DFT results

- Y3PSe2 (P-3m1, trigonal): DFT-PBEsol lowest optical phonon frequency at Γ (imaginary shown as negative) 102.0 1/cm
- AuAg4Ga intermetallic (Amm2, orthorhombic): DFT-PBEsol density of states N(E) averaged over approximately EF ± 0.4 eV 0.263 states/eV per atom